{"formula": "trigonal ZrTeSe", "sg": "P-3m1", "xc": "rVV10", "bulk elastic modulus [GPa]": 32}
{"formula": "cubic Mg2Cu", "sg": "Fm-3m", "case": "fixed Mg2Ni cell", "xc": "PBEsol", "lowest Γ-point phonon frequency excluding acoustic modes (imaginary reported as negative) [cm⁻¹]": 217.3}
{"formula": "tetragonal Au2AgSb", "sg": "P4/mmm", "xc": "LDA", "lowest Γ-point phonon frequency excluding acoustic modes (imaginary reported as negative) [cm⁻¹]": 78.45}
{"formula": "SC16 gallium arsenide", "case": "(001) in-plane biaxial strain of +0.8%", "xc": "GAM", "calculated energy band gap [eV]": 0.0, "measured": "unstrained GaAs (zincblende, F-43m): band gap = 1.43 eV"}
{"formula": "rhombohedral Li3NbSeTe3", "sg": "R3m", "xc": "PBEsol", "static dielectric constant ε_0": 5}
{"formula": "Gd2Ag2In", "sg": "P4/mbm", "case": "on the lattice of Gd2Ni2In", "xc": "HSEsol", "density of electronic states g(E) within roughly 0.2 eV on either side of the Fermi level [states/eV per atom]": 0.452, "spin polarisation near the Fermi level [%]": -11.16, "maximum atom-resolved spin moment [μB]": 7.181}
{"formula": "SbSeCl", "sg": "Pm", "xc": "rVV10", "V/N [Å^3/atom]": 30}
{"formula": "Pd2Ge", "sg": "P-62m", "case": "on the lattice of Ni2Ge", "xc": "HSE06", "remark": "doubtful: it relaxed to a cell whose proportions differ from the given one's by over 8%", "calculated energy band gap [eV]": 0.0}
{"formula": "monoclinic KInAs", "sg": "C2/m", "xc": "r²SCAN", "remark": "doubtful", "electron effective mass [m0]": 0.19}
{"formula": "hexagonal SrRh6Sn3As", "sg": "P-6m2", "xc": "PET-OMAD-S (machine-learned potential)", "lowest Γ-point phonon frequency excluding acoustic modes (imaginary reported as negative) [cm⁻¹]": 85.52}
{"formula": "orthorhombic In3BP3As", "sg": "Amm2", "xc": "HSE06", "remark": "doubtful: it includes the strain energy of another functional's geometry", "formation energy [eV per atom]": 0.0}
{"formula": "rhombohedral SiSb", "sg": "R3m", "xc": "r²SCAN+D3(BJ)+SOC", "V/N [Å^3/atom]": 28}
{"formula": "cubic TiTa2Mo", "sg": "F-43m", "xc": "PET-OMat-S (machine-learned potential)", "Voigt–Reuss–Hill shear modulus [GPa]": 18.08, "Hill-averaged Young's modulus [GPa]": 52.42, "total energy with respect to the Immm structure [meV per atom]": 64.87, "isotropic Poisson ratio (VRH)": 0.449, "longitudinal wave speed c_L in a polycrystal [km s⁻¹]": 4.010, "polycrystalline transverse sound velocity [km s⁻¹]": 1.216}
{"formula": "rhombohedral MgLa2NbO6", "sg": "R-3", "xc": "r²SCAN", "remark": "doubtful: a missing or small moment may come from starting with too little spin, or none", "calculated energy band gap [eV]": 0.0}
{"formula": "tetragonal CoPd3Ni4", "sg": "I4/mmm", "xc": "PET-OMat-S (machine-learned potential)", "formation energy [eV per atom]": 0.0}
{"formula": "orthorhombic Ti2TaVGe2", "sg": "Immm", "xc": "r²SCAN", "density of electronic states g(E) within roughly 0.2 eV on either side of the Fermi level [states/eV per atom]": 0.502, "Voigt–Reuss–Hill shear modulus [GPa]": 77.20, "Hill-averaged Young's modulus [GPa]": 199.6, "isotropic Poisson ratio (VRH)": 0.292, "longitudinal wave speed c_L in a polycrystal [km s⁻¹]": 5.651, "polycrystalline transverse sound velocity [km s⁻¹]": 3.061}